Within PBEsol on HSE06 geometries, Hf on Si's site in β-Si3N4 (P63/m) (charge -1, spin 1/2, about Cs symmetry, nucleus: Si with 4 N at 1.72 to 1.74 Å, 4.6 Å from the atom with the most spin) is found to have a net spin on the atom (in its Voronoi cell) of 0.021 electrons.

Within r²SCAN on HSE06 geometries, a Rh_Si center in elemental silicon (Si) (charge 0, spin 1/2, about C3v symmetry, nucleus: Si with 4 Si at 2.34 to 2.35 Å, 2.34 Å from the atom with the most spin, mean of 3 alike) (remark: sensitive to the k-mesh) is found to have a net spin on the atom (in its Voronoi cell) of 0.011 electrons.

The Al_Ga-V_Ga complex in indium gallium zinc oxide (InGaZnO4) (P2/m) (Ga and Zn ordered in rows, charge -2, spin 1/2, about Cs symmetry, nucleus: Al with 5 O at 1.81 to 1.91 Å, part of the defect, 1.83 Å from the atom with the most spin) was studied in PBEsol on HSE06 geometries, where its net spin on the atom (in its Voronoi cell) equals -0.009 electrons.

Within r²SCAN on HSE06 geometries, C on O's site in alpha-quartz SiO2 (P3221) (charge +1, spin 1/2, about C1 symmetry, nucleus: C with 1 O at 1.38 Å and 2 Si at 1.84 to 1.85 Å, part of the defect and with the most spin) (remark: this charge is never the stable one) is found to have a net spin on the atom (in its Voronoi cell) of 0.722 electrons.

A Ta_Hf center in monoclinic hafnium dioxide (charge -1, spin 1, about C1 symmetry, nucleus: Hf with 7 O at 2.06 to 2.24 Å, 4.04 Å from the atom with the most spin) was studied in DD-PBE0 on HSE06 geometries, where its net spin on the atom (in its Voronoi cell) equals 0.008 electrons.

A Co_Si center in 4H-carborundum (P6_3mc) (4H polytype, charge -1, spin 2, on the hexagonal site of Si, about Cs symmetry, nucleus: Co with 4 C at 1.98 to 2.00 Å, part of the defect and with the most spin) was studied in r²SCAN on HSE06 geometries (remark: the ground state is unsure), where its net spin on the atom (in its Voronoi cell) equals 2.660 electrons.

The H_i-O_i complex in alpha-aluminium oxide (charge 0, spin 1/2, about C1 symmetry, nucleus: Al with 6 O at 1.84 to 2.06 Å, 1.89 Å from the atom with the most spin) was studied in r²SCAN on HSE06 geometries (remark: this charge is never the stable one), where its net spin on the atom (in its Voronoi cell) equals -0.005 electrons.

A Zr_i center in m-zirconium oxide (charge -1, spin 1/2, about C1 symmetry, nucleus: Zr with 7 O at 2.04 to 2.34 Å, 4.19 Å from the atom with the most spin) was studied in DFT-HSE06, where its net spin on the atom (in its Voronoi cell) equals -0.061 electrons, its net s spin on the atom (in its PAW sphere) equals -0.006 electrons and its net d spin on the atom (in its PAW sphere) equals -0.046 electrons.

Within DFT-HSE06, the V_Sn-H_i complex in tetragonal rutile tin(IV) oxide (charge -2, spin 1/2, about C1 symmetry, nucleus: Sn with 6 O at 2.06 to 2.08 Å, 3.58 Å from the atom with the most spin) is found to have a net spin on the atom (in its Voronoi cell) of -0.001 electrons and a net p spin on the atom (in its PAW sphere) of -0.001 electrons.

Within r²SCAN on HSE06 geometries, a vacancy of C next to interstitial H in C (Fd-3m) (charge -2, spin 1/2, about Cs symmetry, nucleus: C with 4 C at 1.54 to 1.56 Å, 2.45 Å from the atom with the most spin, mean of 2 alike) is found to have a net spin on the atom (in its Voronoi cell) of 0.026 electrons.

The C_Si-V_Si complex in zinc blende Si0.5Ge0.5 (an ordered alloy, charge +1, spin 1/2, about Cs symmetry, nucleus: Ge with 3 Si at 2.40 to 2.43 Å, 4.16 Å from the atom with the most spin) was studied in PBEsol on HSE06 geometries (remark: sensitive to the k-mesh), where its net spin on the atom (in its Voronoi cell) equals 0.133 electrons.

Interstitial F next to interstitial F in wurtzite GaN (P63mc) (charge -1, spin 1/2, about Cs symmetry, nucleus: F with 1 Ga at 1.92 Å, part of the defect, 2.28 Å from the atom with the most spin, mean of 2 alike) was studied in DFT-HSE06, where its net spin on the atom (in its Voronoi cell) equals 0.035 electrons, its net s spin on the atom (in its PAW sphere) equals 0.002 electrons and its net p spin on the atom (in its PAW sphere) equals 0.029 electrons.

Within PBEsol on HSE06 geometries, a V_Ge center in germanium (Ge) (at the measured lattice, charge -3, spin 1/2, about C1 symmetry, nucleus: Ge with 4 Ge at 2.46 to 2.52 Å, 5.63 Å from the atom with the most spin) (remark: probably depends on the cell's size; sensitive to the k-mesh) is found to have a net spin on the atom (in its Voronoi cell) of 0.015 electrons.

A Ga_i center in gallium monophosphide (GaP) (charge 0, spin 1/2, about Cs symmetry, nucleus: P with 4 Ga at 2.36 to 2.38 Å, 3.45 Å from the atom with the most spin, mean of 2 alike) was studied in DFT-HSE06 (remark: this charge is never the stable one; the state is in doubt), where its net spin on the atom (in its Voronoi cell) equals 0.019 electrons, its net s spin on the atom (in its PAW sphere) equals 0.003 electrons, its net p spin on the atom (in its PAW sphere) equals 0.003 electrons and its net d spin on the atom (in its PAW sphere) equals 0.002 electrons.

Ga on As's site in zinc-blende GaAs (F-43m) (charge +1, spin 3/2, about Td symmetry, nucleus: Ga with 3 As at 2.44 Å and 1 Ga at 2.56 Å, 2.56 Å from the atom with the most spin, mean of 4 alike) was studied in DFT-HSE06 (remark: the ground state is unsure), where its net spin on the atom (in its Voronoi cell) equals 0.208 electrons, its net s spin on the atom (in its PAW sphere) equals 0.014 electrons, its net p spin on the atom (in its PAW sphere) equals 0.146 electrons and its net d spin on the atom (in its PAW sphere) equals 0.021 electrons.

Within r²SCAN on HSE06 geometries, a Fe_Ti center in anatase (titanium(IV) oxide) (charge +2, spin 2, about Cs symmetry, nucleus: Fe with 6 O at 1.78 to 1.90 Å, part of the defect and with the most spin) (remark: a lower, rearranged state exists) is found to have a net spin on the atom (in its Voronoi cell) of 2.425 electrons.